Computed values

| formula | system | functional | remark | result |
|---|---|---|---|---|
| a free-standing (100) film of 6 cation layers cut from monoclinic (P21/c) Hf0.5Zr0.5O2 | Hf and Zr in alternate planes, with 1 × (O replaced by 2 F) on each face per 27 Å² cell | r²SCAN+rVV10 | not checked against measurements | mean bond length of F bound to 1 cation (at the face with the lower vacuum level) 1.91 Å; mean Bader charge of F bound to 1 cation (at the face with the lower vacuum level) -0.69 e; mean cation–F bond length for 2-coordinate F on the lower-vacuum-level side 2.10 Å; mean net Bader charge of F with 2 nearest-neighbor cations at the face with the lower E_vac -0.74 e; mean cation–O bond length for 2-coordinate O on the lower-vacuum-level side 1.96 Å; mean net Bader charge of O with 2 nearest-neighbor cations at the face with the lower E_vac -1.18 e |
| free-standing slab model of the (110) surface of polar orthorhombic Pmn2_1 HfO2 containing 5 cation layers | indexed on a 3.4 × 5.1 × 3.8 Å cell, with 2 × (O replaced by 2 F) on each face per 47 Å² cell | r²SCAN+rVV10 | not checked against measurements | average bond distance of surface fluorine coordinated by 1 cation 1.90 Å; average atoms-in-molecules (AIM) charge per surface F atom bonded to 1 cation -0.68 e; average bond length of 2-fold coordinated surface F 2.13 Å; mean QTAIM charge of surface F with 2 nearest-neighbour cations -0.75 e; average bond length of 3-fold coordinated surface O 2.11 Å; mean QTAIM charge of surface O with 3 nearest-neighbour cations -1.31 e |
| a free-standing (101) film of 3 cation layers cut from tetragonal (P42/nmc) ZrO2 | indexed on a 3.6 × 3.6 × 5.2 Å cell, with 4 × (O replaced by 2 F) on each face per 45 Å² cell | r²SCAN+rVV10 | not checked against measurements; it may have no barrier to the lower form; only metastable | average bond distance of surface fluorine coordinated by 1 cation 1.88 Å; average atoms-in-molecules (AIM) charge per surface F atom bonded to 1 cation -0.64 e; average bond length of 3-fold coordinated surface F 2.20 Å; mean QTAIM charge of surface F with 3 nearest-neighbour cations -0.77 e; average bond length of 3-fold coordinated surface O 2.16 Å; mean QTAIM charge of surface O with 3 nearest-neighbour cations -1.33 e |